Calculated properties

compound  symmetry  system  theory  remark  result
SiO$_2$(101) (α-cristobalite, 4.9 single silanols/nm²)  -  band of the symmetric C-H stretch of CH3 bonded to N (mixed with the C-H stretch of CH3 bonded to N; 6 modes per cell) at the reacting site after the step Hf-O-H* + Hf(NMe2)4 → Hf-O-Hf(NMe2)3* + HNMe2 (earlier: HfCl4 binds at O-H and loses Cl as HCl, then H2O replaces the grafted group's Cl with OH, releasing HCl (three times)), 1.6 nm² cell  rev-vdW-DF2  such values missed their lab check in r2SCAN+rVV10; the product may have lower forms  harmonic wavenumber (intensity-weighted mean) 2858 cm-1
a-LaAlO$_3$  -  one H2 molecule, at one cell's lowest site, centred 2.58 Å from the nearest atom of the undisturbed glass, closest contact H to O 2.27 Å  r²SCAN+rVV10  not checked against measurements; a learned potential made the glass  solution energy (from the free gas, negative if bound) -0.06 eV; zero-point correction to the solution energy 0.14 eV
TiSi$_2$ (Strukturbericht C54), (131) twin boundary, Mn on Ti site  -  one solute atom per 0.73 nm², with a the shortest axis and c the longest  RPBE  not checked against measurements  segregation energy from a substitutional site in bulk TiSi2 (negative if bound) (most stable site) -0.33 eV
bare (10$\bar{1}$0)-oriented AlN surface  -  ordered monolayer of the sulfonic acid C4H10O3S (R-SO3H → RSO3* + H*, R = butyl, H* on a surface anion), 2.59 molecules per nm², 2 per cell  rev-vdW-DF2  this kind of calculation missed its lab check; such tilts were far too large  mean tilt of the tails from the surface normal 58 degrees
monoclinic ZrO$_2$  P2$_1$/c, #14  N substitutional on O, on the O site with 3 Zr neighbours at a mean 2.09 Å, net spin 1 μB at charge 0 and 0 μB at charge -1, in a metastable form at charge -1  DD-r²SCAN  one charge is never the lowest (negative U); such values missed their lab check  relaxation energy (charge 0, from the geometry of charge -1) 1.19 eV; Huang Rhys factor (charge 0, from the geometry of charge -1) 26; effective phonon energy (charge 0, along the 0/-1 configuration coordinate) 40 meV; relaxation energy (charge -1, from the geometry of charge 0) 1.19 eV; Huang Rhys factor (charge -1, from the geometry of charge 0) 25; effective phonon energy (charge -1, along the 0/-1 configuration coordinate) 42 meV
4H-SiC(11$\bar{2}$0), clean before adsorbing 29.8 H nm⁻²  -  removal of one surface atom as CH4(g), 1.07 nm² cell  rev-vdW-DF2//r²SCAN+rVV10  not checked against measurements; a rebuilt layer, which a real surface needn't reach; an upper bound  removal energy (at the easiest site found, with any ligands taken from the surface) 2.04 eV
free-standing ZrO$_2$ slab (parent phase: monoclinic P21/c, orientation: (001), cation layers: 6)  -  2×1 cell, bare, doped with 2 Gd for Zr and 1 O vacancy per 54 Å² cell, dopants in the second cation layer  r²SCAN+rVV10  not checked against measurements; includes a lasting rearrangement of the host; the k-mesh can miss a band edge; 4f levels left out  ionisation energy (face near the dopants) 7.56 eV; ionisation energy (far face) 8.11 eV; electron affinity (face near the dopants) 3.35 eV; electron affinity (far face) 3.90 eV; calculated band gap (counting any surface states) 4.22 eV
pristine monoclinic HfO$_2$(001)  -  Si atom (bonded to 3 H and Si, and to O and Hf of the surface) of intact adsorbed Si2H6, coverage 0.95 per nm²  PBEsol ΔSCF on r²SCAN+rVV10 geometries  its lab check passed, but had no case like this; the surface is metastable, as it has a lower form; at best metastable, as a reacted form is lower; a bond of the surface opens  core-level Si 2p3/2 binding energy (from the vacuum level of the adsorbate-free surface, calibrated to one measured line) 106.83 eV
amorphous indium gallium zinc oxide with an atomic ratio of In:Ga:Zn = 1:3:2  -  metal with a share of the trapped electrons at an O vacancy holding one H (charge -1; with two electrons trapped on metals)  HSE06 ΔSCF on r²SCAN geometries  not checked against measurements; a learned potential made the glass; some sites may ionize in a larger cell; some sites include a lasting rearrangement of the glass; most sites are probably less stable than at charge +1  scatter (1σ) of the core-level In 3d binding-energy shift (over 13 sites where that is In) 0.31 eV; scatter (1σ) of the core-level Zn 2p binding-energy shift (over 11 sites where that is Zn) 0.47 eV
diamond (Fd-3m) with Bi on 3.12% of the C sites (5.5×10²¹ cm⁻³)  -  periodic array of neutral dopants, at the undoped r2SCAN lattice, no spin-orbit coupling  HSE06 on r²SCAN geometries  this method missed its lab check; the band is ill-defined, so it's taken as rigid; dopant states pin the Fermi level, so the carrier count is an estimate  Fermi level above the valence band edge 4.569 eV
first transition state in the aqueous cleavage of the Ga-O bond of Ga(OH)2(H2O)-OGa(OH)2(H2O) (a cluster model of Ga2O3) by two HF  -  3 further explicit waters, etchant at 1 mol/L, its parts already together, a path on which the metal first binds the new group; at this point: Ga-F forms  ωB97M-V/SMD//B3LYP-D4  -  Ga-O Wiberg bond order (bond to the leaving group) 0.46; Ga-F Wiberg bond order (forming bond) 0.15
a single Hf adatom on Ta(100)  -  -  r²SCAN+rVV10  -  distance to the nearest Ta atom (at the easiest hop's saddle) 2.50 Å; height above the clean surface's outermost atom (at the easiest hop's saddle) 1.31 Å; Bader charge (at the easiest hop's saddle) 0.35 e; magnitude of its Hirshfeld spin moment (at the easiest hop's saddle) 0.00 μB
C on Ga's site with added H near the interface of Al2O3 on GaN(0001)  -  5.9 Å into the GaN from interface 1, the Ga face, (0001), of GaN against Al2O3  HSE06  one site in one model; the passivant doesn't stay bonded at the defect; not checked against measurements  binding energy (positive if bound) relative to interstitial H 5.1 Å into the GaN (Fermi level at the VBM of GaN) 1.39 eV; binding energy (positive if bound) relative to interstitial H 5.1 Å into the GaN (Fermi level at mid-gap of GaN) 1.58 eV
Rh(CH$_2$CHCH$_2$)(CO)$_2$(a) → Rh(CH$_2$CHCH)(CO)$_2$(a) + H(a) on the Rh(211) surface with a preadsorbed oxygen density of 7.5 atoms/nm²  -  1.07 nm² cell  rev-vdW-DF2  this method missed its lab check on clean surfaces' barriers; the layer rearranges into a higher form than its reference, and a lower one may exist; it binds differently on the clean surface  energy of the transition state less that on the clean surface, both relative to the gas 2.05 eV
beta-Ga$_2$O$_3$  C2/m, #12  Re substitutional on Ga, charge +1, spin 3/2, on the Ga site with 6 O at a mean 2.00 Å, about Cs symmetry, nucleus: O with 2 Ga at 1.86 to 1.98 Å and 1 Re at 2.00 Å, 2.0 Å from the atom with the most spin, mean of 2 alike  HSE06  -  net p spin on the atom (in its PAW sphere) 0.051 electrons
zinc-blende GaAs  F$\bar{4}$3m, #216  Ca substitutional on Ga, charge -1  r2SCAN  such values missed their lab check, which had only other elements; one k-point can split like atoms by about 0.3 eV  initial-state Ga 2p binding-energy shift from the perfect crystal (mean over 11 atoms 4.1 Å from the defect's centre) -0.30 eV
amorphous In-Ga-Zn oxide (In:Ga:Zn = 3:1:1)  -  In atom (bonded to 5 O; 3.00 Å from the defect) at interstitial H (charge -1; as a hydroxyl; nearest metals Zn at 2.4 Å, Zn at 2.7 Å, In at 2.7 Å, In at 2.9 Å and In at 2.9 Å)  HSE06 on r²SCAN geometries  such values missed their lab check, which had only other elements; a learned potential made the glass; metals trap two of the electrons, and in HSE06 such forms are almost never as stable as charge +1; includes a lasting rearrangement of the glass  quadrupole coupling C_Q of ¹¹⁵In 316 MHz
NH2 adsorbed on bare amorphous Al2O3  -  coverage 0.90 per nm², intact  RPBE-D3//r²SCAN+rVV10  not checked against measurements; one small patch, and a learned potential made the glass  adsorption energy (negative if bound) -1.65 eV
amorphous In$_2$O$_3$  -  O atom (bonded to 5 In; 2.48 Å from the defect) at an O vacancy holding two H (charge +2; as one H on metal and a hydroxyl; the missing O was bonded to 3 In; nearest metals In at 2.2 Å, In at 2.3 Å, In at 2.4 Å, In at 3.2 Å and In at 3.2 Å)  r2SCAN  not checked against measurements; a learned potential made the glass; without the cell's charged background, about 0.2 eV higher per unit of positive charge; with the core hole its sign may differ  initial-state O 1s binding-energy shift (relative to its element's mean in the defect-free film) 0.45 eV; initial-state O 1s binding-energy shift (relative to the same atom without the defect) 0.53 eV
Rh(CH$_2$CHCH$_2$)(CH$_2$CHCH)_ad on the RhAl(110) facet terminated by both Al and Rh in the presence of 11.9 preadsorbed aluminum atoms per nm²  -  1.01 nm² cell  rev-vdW-DF2  -  work function change on adsorption -0.71 eV; highest harmonic wavenumber of the adsorbate 3126 cm-1
aqueous speciation reaction [B(C$_2$H$_4$NO$_2$)(OH)$_2$] + H$_2$O = [B(C$_2$H$_4$NO$_2$)(OH)$_3$]^- + H^+  -  ligand, in any protonation state: glycinate  PBE0-D3(BJ)/SMD//B3LYP-D4 with no outer waters and a literature proton hydration energy  the same calculation in ωB97M-V/SMD missed its lab check; the method's mean absolute error on like measurements is 4.1 log units  pKa at 25 °C 13.2
gaseous Mg(vinyl)2  -  name: divinylmagnesium  binary-encounter-Bethe (BEB) theory on G0W0 levels//ωB97X-D3(BJ)  this method missed its lab check  peak total electron-impact ionization cross section 14.0 Å²
HfSiO4  I41/amd  P on Si's site next to a vacancy of O, charge -1, atom: P with 2 O at 1.65 Å and 1 Si at 2.36 Å, part of the defect  r2SCAN  -  Bader charge of P (ground state) 0.93 e
B2H6 adsorbed on bare Cu2O(111)  -  coverage 0.81 per nm², reacted: 1 of its B on 1 Cu, 1 of its B on 1 O, 2 of its H on 1 Cu, rearranged, and in the adsorbate 1 B-H bond opened  rev-vdW-DF2//r²SCAN+rVV10  not checked against measurements; other products may be lower  reactive adsorption energy from the gas (negative if exothermic) -1.24 eV
hexagonal La$_2$O$_3$  P$\bar{3}$m1, #164  Si-N pair (Si$_\text{La}$–N$_\text{O}$), charge +2, at a 4-fold site of O, C1 symmetry, local vibrational mode: the 4th highest of 5  r2SCAN  its lab check passed, but had no case like this  isotope shift of the harmonic wavenumber (³⁰Si in place of ²⁸Si at the defect's Si) -9.3 cm-1; isotope shift of the harmonic wavenumber (¹⁵N in place of ¹⁴N at the defect's N) -1.1 cm-1; isotope shift of the harmonic wavenumber (¹⁸O in place of ¹⁶O at an O 1.66 Å from the defect's Si) -17.3 cm-1
GaN (hexagonal, P63mc) with 6.25% Pb occupancy on the Ga site (2.7×10²¹ cm⁻³)  -  periodic array of neutral dopants, at the undoped r2SCAN lattice, no spin-orbit coupling  r2SCAN  not checked against measurements; its carriers are neither clearly free nor bound  magnetic moment per dopant 0.61 μB; magnetic moment on Pb 0.13 μB; magnetic moment on Pb's neighbors 0.38 μB
interstitial hydrogen just below the Si/Ti-terminated (210) surface of TiSi  -  axes b < c < a, the most weakly bound atom of an adsorbed layer of 10.3 H atoms/nm² (10 per cell), with the others left on the surface, most stable site up to 2.15 Å deep  rev-vdW-DF2  -  height of H above the clean surface's top atoms -1.78 Å; distance from H to the nearest Ti 1.94 Å; distance from H to the nearest H 2.28 Å; distance from H to the nearest other H of the layer 2.28 Å; Bader charge of H -0.55 e
antipolar orthorhombic (Pbca) Hf$_{0.5}$Zr$_{0.5}$O$_2$ doped with 3.12 cat.% Sr, charge-compensated by oxygen vacancies on 1.56% of the O sites  -  clamped to the polar phase's (111) plane at 0% biaxial strain, in its own lowest orientation, one quasi-random Zr16Hf15SrO63 cell  r²SCAN+rVV10  -  mean Bader charge of Sr 1.60 e; mean Bader charge of Hf 2.73 e; mean Bader charge of Zr 2.69 e; mean Bader charge of O -1.36 e
P GB diffusion in fcc Cu (along the Σ3(111)[1$\bar{1}$0] STGB)  -  -  r2SCAN  this method missed its lab check  migration barrier of the pair of substitutional P and a vacancy on Cu sites (along [1-10]) 0.60 eV; migration barrier of the pair of substitutional P and a vacancy on Cu sites (along [11-2]) 0.60 eV; migration barrier of the P interstitial or interstitialcy (along [1-10]) 0.32 eV; migration barrier of the P interstitial or interstitialcy (along [11-2]) 0.32 eV
the aqueous cleavage of the Si-O bond of Si(OH)3-OH by acid hydrolysis with H3O⁺  -  4 further explicit waters, etchant at 1 mol/L, associative path  ωB97M-V/SMD//B3LYP-D4  this method missed its lab check; probably too high, as the hydronium must stay beside the bond  Gibbs energy barrier at 25 °C (largest rise from the reactants or any minimum reached first) 68.9 kJ/mol; log10 of the Eyring rate per bond in s⁻¹ (25 °C, 1 mol/L of etchant) 0.7; log10 of the second-order Eyring rate constant per bond in L mol⁻¹ s⁻¹ (25 °C, dilute limit) 0.7
bulk BP (F-43m) in which Sn substitutes for 6.25% of the B (N_Sn = 2.7×10²¹ cm⁻³)  -  periodic array of neutral dopants, at the undoped r2SCAN lattice, no spin-orbit coupling  HSE06 on r²SCAN geometries  this method missed its lab check  optical effective mass of the electrons 0.430 m_e; unscreened plasma energy 2.93 eV
amorphous InGaZnO4 (cooled at 3 K/ps)  -  Ga atom (neighbours O at 1.85, 1.88 and 1.92 Å; H at 1.93 Å; nearest metal Ga at 2.59 Å; 1.86 Å from the defect) with the most spin in its sphere at an O vacancy holding one H (charge 0; as H on metal; the missing O was bonded to 3 Ga; nearest metals Ga at 1.7 Å, Ga at 1.9 Å, Ga at 2.2 Å, Ga at 3.0 Å and Zn at 3.4 Å)  LAK on r²SCAN geometries  not checked against measurements; a learned potential made the glass; the isotropic part lacks core polarization; this form is never the stable one in HSE06  isotropic ⁶⁹Ga hyperfine coupling 1438 MHz; principal ⁶⁹Ga hyperfine value (smallest in size) 1379 MHz; principal ⁶⁹Ga hyperfine value (middle in size) 1382 MHz; principal ⁶⁹Ga hyperfine value (largest in size) 1552 MHz